{"compound": "[Ce(SO₄)(H₂O)₇]²⁺ + e⁻ ⇌ [Ce(SO₄)(H₂O)₇]⁺ couple (aq)", "system": "ligand, in any protonation state: sulfate", "method": "r2SCAN-D4/SMD//B3LYP-D4 with no outer waters and a literature proton hydration energy", "remark": "the same calculation in ωB97M-V/SMD missed its lab check; the method's mean absolute error on like measurements is 0.26 V; Ce's f orbital was held fixed, which can move it by several kJ/mol", "standard reduction potential E° versus the standard hydrogen electrode [V]": 1.11}
{"compound": "m-O₂Zr", "system": "(Hf_Zr + C_O) complex, charge +1, spin 1/2, on the O site with 3 Zr at a mean 2.09 Å, about C1 symmetry, nucleus: O with 2 Zr at 2.06 to 2.11 Å and 1 Hf at 2.08 Å, 2.77 Å from the atom with the most spin", "method": "PBEsol on HSE06 geometries", "¹⁷O A_iso [MHz]": -9.34, "anisotropic ¹⁷O hyperfine coupling constant b (A∥ = a + 2b) [MHz]": -4.24, "¹⁷O quadrupolar coupling constant C_Q [MHz]": -0.70, "spin-up minus spin-down electron count in the atom's Voronoi cell [electrons]": 0.029}
{"compound": "cassiterite (O₂Sn)", "system": "(F_O + Al_Sn) complex, charge +1, spin 1/2, about Cs symmetry", "method": "PBEsol on HSE06 geometries", "spin population summed over all Al atoms [electrons]": -0.01, "spin population summed over all F atoms [electrons]": 0.00, "spin population summed over all O atoms [electrons]": 1.03, "spin population summed over all Sn atoms [electrons]": -0.03}
{"compound": "bare Ir(111)", "system": "Br atom (bonded to Si) of intact adsorbed SiBr4, coverage 0.98 per nm²", "method": "r2SCAN ΔSCF on r2SCAN+rVV10 geometries", "remark": "not checked against measurements; at best metastable, as a reacted form is lower; a charge-transfer final state, so the main line may lie higher", "Br 3d5/2 BE shift (after adding the work function of the surface without adsorbates, reference: Br attached to Si in SiBr₄ vapor) [eV]": -2.26, "electronic relaxation part of the work-function-corrected bromine 3d5/2 XPS shift vs. Br attached to Si in SiBr₄ vapour (Φ of the adsorbate-free surface added) [eV]": -2.23}
{"compound": "wurtzite AlN", "system": "point defect Co_Al, net spin 3 μB at charge -1 and 2 μB at charge -2", "method": "DFT-r2SCAN", "remark": "a real capture probably passes through an excited state; such barriers missed their lab check, and real ones can be far lower", "E_b,n (classical, CC diagram, q = -1 before capture) [eV]": 0.08, "nonradiative electron capture barrier in the Marcus approximation, charge state -1 before capture [eV]": 0.08}
{"compound": "CH₃CH(CH₃)OH(ads) → CH₃C(CH₃)OH(ads) + H(ads) on Mo(110) at a N(CH₃)₂ precoverage of 4.5 nm⁻²", "system": "1.12 nm² cell", "method": "harmonic transition-state theory on rev-vdW-DF2", "remark": "this method missed its lab check on clean surfaces' barriers; the layer rearranges into a higher form than its reference, and a lower one may exist; may be too fast, as any rise to the separated fragments isn't counted", "log10 of the forward rate constant in s⁻¹ at 200 °C": -6.5, "log10 of the forward rate constant in s⁻¹ at 300 °C": -3.5, "log10 of the forward rate constant in s⁻¹ at 400 °C": -1.4, "log10(reaction probability per collision from the gas) at 300 °C, site blocking by the layer ignored": -16.8}
{"compound": "amorphous Si₂N₂O surface with 1.7 NH₂/nm², 3.4 OH/nm² and 3.4 NH/nm²", "system": "etch step (*N)(*O)2SiF + HF(g) + H2O(g) → (*N)(*O)SiF2 + *OH + H2O(g) (HF breaking the Si-O back bond, with H2O as the proton's relay), at the Si that starts bonded to F at 1.59, O at 1.62, O at 1.62 and N at 1.70 Å, whose 1.62 Å bond breaks, 1.18 nm² cell", "method": "r2SCAN+rVV10", "remark": "not checked against measurements; a better way to the gas may need less; its edge-sharing tetrahedra may be unusually reactive; one patch of a glass that a learned potential made; one site of one small amorphous model; the surface is metastable, as it has a lower form", "E_des of the gaseous product [eV]": 0.64}
{"compound": "GaP", "space_group": "F-43m", "system": "recoil event initiated on the phosphorus sublattice, bonded to 4 Ga, 144-atom cell at 0 K, kicked about 3° off [111], 68° from pointing at a bonded neighbour, on a line that passes 2.0 Å from the Ga atom 4.0 Å ahead, one trajectory after a recoil of 11.9 eV", "method": "PBEsol on r2SCAN geometries", "remark": "not checked against measurements", "E_stored (relaxed defect configuration) [eV]": 3.21}
{"compound": "amorphous InZnO_x (In/Zn = 2/1)", "system": "In atom (bonded to 5 O at 2.04 to 2.22 Å), defect-free, quenched sample 6", "method": "HSE06 on r2SCAN geometries", "remark": "such values missed their lab check, which had only other elements; a learned potential made the glass; the sign means little, as η is near 1", "nuclear quadrupole interaction constant C_Q(¹¹⁵In) [MHz]": -113}
{"compound": "interstitial H at the Σ3 (112)[1-10] symmetric tilt grain boundary in diamond-cubic Si", "system": "charge +1, one solute atom per 1.45 nm²", "method": "DFT-HSE06", "remark": "not checked against measurements; no finite-size charge correction", "lowest segregation energy, referenced to an interstitial site in bulk Si (negative values favour segregation) [eV]": -0.41}
{"compound": "Cu", "space_group": "Fm-3m", "system": "ordered alloy with Ag substituting for 1 of 16 Cu atoms, neutral Cu15Ag cell of symmetry Im-3m, in tension along [110], other stresses relaxed", "method": "DFT-PBEsol", "remark": "not checked against measurements; earlier instabilities weren't tested", "ideal tensile strength σ_ideal at the first Cauchy stress maximum [GPa]": 5.05, "engineering tensile strain at peak stress [%]": 7.5, "ideal tensile strength change (σ_alloy − σ_host)/σ_host [%]": -11.0}
{"compound": "Ni₂Si", "space_group": "Pnma", "system": "vacancy-mediated antimony diffusion, starting from Sb on Ni's site and a vacancy of Ni, whose lowest pair has Sb moved to Si's site, axes b < a < c", "method": "RPBE on r2SCAN geometries", "remark": "not checked against measurements; the host rearranges differently round the pair and the lone vacancy", "vacancy–solute binding energy, positive for attraction [eV]": 0.66}
{"compound": "extra silver atom in amorphous SiOₓ where x = 1.5", "system": "charge +1, Fermi level at mid-gap, mean over cells' lowest sites", "method": "r2SCAN+rVV10 on r2SCAN geometries", "remark": "not checked against measurements; the glass is a bond-switching model", "formation energy in the Ag-rich limit (bulk Ag reference) [eV]": 2.36, "dissolution energy with respect to a free Ag atom [eV]": -0.81}
{"compound": "β-Si3N4(0001) with 6.0 NH2 and 6.0 NH per nm²", "system": "etch step (*N)2SiF2 + HCl(g) + H2O(g) → (*N)SiClF2 + *NH + H2O(g) (HCl breaking the Si-N back bond, with H2O as the proton's relay; once the site has reacted with 1 HF; the site also has a dative bond to *NH2), 1.50 nm² cell", "method": "r2SCAN+rVV10", "Δμ_⊥ per cell (outward positive, post-step minus pre-step surface, any gas product gone) [e Å]": -0.49}
{"compound": "step Ru(acac)3* → Ru(CH₃C(O)CHC(CH₂)O)(acac)2* + H* on the (0001) face of ruthenium precovered by 15.7 Zn atoms per nm²", "system": "1.59 nm² cell, acac: acetylacetonate", "method": "rev-vdW-DF2", "remark": "this method missed its lab check on clean surfaces' barriers", "forward barrier E_a,fwd, referenced to the adsorbed reactant [eV]": 1.46, "transition-state energy referenced to the vapour-phase reactant [eV]": 0.90}
{"compound": "hexafluoroacetylacetone (enol) adsorbed on fluorinated anatase TiO2(101), with 5.2 terminal F and 5.2 bridging F per nm²", "system": "coverage 0.86 per nm², intact", "method": "r2SCAN+rVV10", "smallest interatomic distance between non-bonded adsorbate H and surface F atoms [Å]": 2.24}
{"compound": "antipolar Pbca phase of HfO₂ with Pr substituted on 6.25% of the cation sites and 1.56% of the O sites vacant for charge compensation", "system": "stress-free, one quasi-random Hf30Pr2O63 cell", "method": "DFT (LDA)", "remark": "not checked against measurements; 4f levels left out", "computed band gap (counting any defect levels) [eV]": 4.02}
{"compound": "hydrogen-passivated Ge(100)-2×1 surface with one hydrogen atom on each dimer atom", "system": "etch step (*Ge)2(*GeH)Ge(OH) + HF(g) → (*Ge)2GeF(OH) + *GeH2 (HF breaking the Ge-Ge dimer bond), 1.28 nm² cell", "method": "HSE06-D3(BJ)//r2SCAN+rVV10 with a ωB97M-V cluster correction", "remark": "r2SCAN+rVV10 missed its lab check on barriers", "E_act (adsorbed reactants → TS) [eV]": 1.64, "energy of the transition state with respect to the infinitely separated reactants [eV]": 1.04, "reverse barrier [eV]": 1.70}
{"compound": "amorphous Ga-Zn oxide (Ga:Zn = 5:1)", "system": "O atom (bonded to 2 Ga and 1 Zn; 2.76 Å from the defect) at an O vacancy holding two H (charge 0; as two H on metals; the missing O was bonded to 3 Ga; nearest metals Ga at 1.7 Å, Ga at 1.9 Å, Ga at 2.0 Å, Ga at 3.2 Å and Zn at 3.2 Å)", "method": "HSE06 on r2SCAN geometries", "remark": "such values missed their lab check; a learned potential made the glass; includes a lasting rearrangement of the glass", "¹⁷O C_Q [MHz]": 5.72}
{"compound": "gas-phase ligand exchange Cu(acac)2 + AlI3 → Cu(acac)I + Al(acac)I2", "system": "acac: acetylacetonate", "method": "ωB97X-D3(BJ)", "r(Cu–I) for the bond formed in the first product [Å]": 2.40, "first-product Mayer bond order for the newly created Cu–I bond": 1.16, "Hirshfeld stockholder charge on the first product's copper atom [e]": 0.54, "interatomic distance R(Al-O) of the newly created bond in the second product [Å]": 1.80, "Mayer bond order (MBO) of the newly formed Al–O bond in the second product": 1.59, "Hirshfeld charge of the aluminum atom in the second product [e]": 0.38}
{"compound": "amorphous In-Ga-Zn-O (In:Ga:Zn = 2:3:1)", "system": "Zn atom (neighbours O at 1.91, 1.97, 2.01 and 2.05 Å; nearest metal Ga at 2.85 Å; 1.71 Å from the defect) at an O vacancy (charge +2; the missing O was bonded to 1 In, 1 Ga and 1 Zn; nearest metals Zn at 1.7 Å, Ga at 1.9 Å, In at 2.3 Å, Ga at 3.5 Å and Ga at 3.8 Å)", "method": "LAK on r2SCAN geometries", "remark": "such values missed their lab check; a learned potential made the glass", "⁶⁷Zn NMR quadrupolar coupling parameter C_Q [MHz]": -25.2, "EFG asymmetry parameter η": 0.58}
{"compound": "bixbyite In2O3", "space_group": "Ia-3", "system": "C on O's site next to Ga on In's site, in its lowest form at each charge", "method": "DFT-r2SCAN", "remark": "not checked against measurements", "(4+/3+) CTL above the VBM [eV]": 1.29, "pressure dependence of the (+4/+3) level above E_V, d(E_T − E_V)/dP [meV/GPa]": 1, "pressure derivative of the (+4/+3) level depth below the conduction-band minimum [meV/GPa]": 33}
{"compound": "SiHCl₃(ads) → SiHCl₂(ads) + Cl(ads) on Si-terminated TaSi₂(10-12), CH₃-precovered at 7.9 nm⁻²", "system": "1.53 nm² cell", "method": "RPBE//rev-vdW-DF2", "remark": "the layer has a lower arrangement that the search missed; the barrier may be too high, as the path starts above the reactants' lowest state; the surface itself rearranges; the layer rearranges into a higher form than its reference, and a lower one may exist; the barrier may be too low, as DFT didn't follow the whole path", "transition-state energy referenced to the vapour-phase reactant [eV]": 2.48}
{"compound": "amorphous-phase GeS₂", "system": "reaction S-S + CH3OH → S-OCH3 + H-S of one molecule with one S-S bond, at one 2.05 Å bond picked as typical, with the attacked S bonded to 1 S and 1 Ge, and the leaving S to 1 S and 1 Ge at an angle of 93° to the bond, with the molecule beside it, before it reacts", "method": "r2SCAN+rVV10", "remark": "a learned potential made the glass", "d(S_attacked–S_leaving) [Å]": 2.06, "distance from the molecule-derived O to the attacked S site [Å]": 3.09, "distance of the transferred hydrogen atom from the molecule's oxygen atom [Å]": 0.97, "leaving S–transferred H separation [Å]": 2.56}
{"compound": "CH₃OH on Rh(211) in the presence of preadsorbed EtCp (1.7 ligands/nm²)", "system": "1.78 nm² cell", "method": "optB88-vdW//rev-vdW-DF2", "remark": "the same calculation in rev-vdW-DF2 missed its lab check on clean surfaces", "surface binding energy of the adsorbate, E_b (negative if bound) [eV]": -0.82}
{"compound": "HfO₄Zr", "space_group": "Pc", "system": "(Y_Hf + C_O) complex, an ordered alloy, in its lowest form at each charge", "method": "DFT-r2SCAN", "remark": "not checked against measurements", "Ω_rel for q = +1 with E_F at the valence-band maximum [Å3]": 11.4, "Ω_rel for q = +1 with E_F at the conduction-band minimum [Å3]": 13.5, "formation energy shift per percent of tensile biaxial (001) strain, q = +1, at E_F = E_V [meV/%]": -252, "dE^f/dε under [100] uniaxial tension, charge state +1, E_F = E_V [meV/%]": -24}
{"compound": "amorphous In-Ga-Zn-O (In:Ga:Zn = 1:3:6)", "system": "Ga atom (bonded to 4 O at 1.77 to 1.89 Å), defect-free, quenched sample 6", "method": "HSE06 on r2SCAN geometries", "remark": "such values missed their lab check; a learned potential made the glass", "C_Q (e²qQ/h) of ⁷¹Ga [MHz]": -20.4}
{"compound": "ZrSSe (S-Zr-Se from the bottom) on SnSe₂ bilayer in AbC AbC stacking", "system": "sites lettered from the bottom, anions in capitals, strained to a common lattice", "method": "rev-vdW-DF2", "remark": "not checked against measurements", "potential step (top vacuum minus bottom vacuum) [mV]": -31.4, "rigid-layer shear mode frequency [cm-1]": 15.4, "interlayer breathing mode of rigid layers [cm-1]": 31.8}
{"compound": "reaction Ni(Me-amd)2(g) → Ni(s) + 1/2 C2H4(g) + 4 HCN(g) + 3 CH4(g)", "system": "Me-amd: N,N'-dimethylacetamidinate", "method": "RPBE//rev-vdW-DF2", "remark": "this method missed its lab check, putting depositions too far uphill", "ΔE_el for the reaction [eV]": 1.92, "reaction free energy at 200 °C with each gas at 1 bar [eV]": -3.24, "reaction free energy at 300 °C with each gas at 1 bar [eV]": -4.19, "reaction free energy at 400 °C with each gas at 1 bar [eV]": -5.13}
{"compound": "amorphous GaZnO_x (Ga/Zn = 1/2)", "system": "O atom (bonded to 2 Ga and 1 Zn at 1.84 to 1.97 Å), defect-free, quenched sample 6", "method": "HSE06 on r2SCAN geometries", "remark": "such values missed their lab check; a learned potential made the glass", "¹⁷O C_Q [MHz]": 5.87}
{"compound": "bilayer of boron phosphide on MoSSe (S-Mo-Se from the bottom) midway between AbA Ba and AbA Cb stacking", "system": "sites lettered from the bottom, anions in capitals, strained to a common lattice", "method": "HSE06-D3(BJ) on r2SCAN+rVV10 geometries", "remark": "not checked against measurements; sensitive to the layer spacing, which this method didn't relax", "energy relative to AbA Ba stacking [meV per unit cell]": -4.52}
{"compound": "monoclinic Ga₂O₃", "system": "(Hᵢ + Zn_Ga) complex, charge +1, spin 1/2, on the Ga site with 4 O at a mean 1.84 Å, about C1 symmetry, nucleus: Ga with 6 O at 1.92 to 2.06 Å, 2.04 Å from the atom with the most spin", "method": "DFT-HSE06", "remark": "the sign means little, as η is near 1", "C_Q(⁶⁹Ga) [MHz]": 11.6, "EFG asymmetry parameter η": 0.95}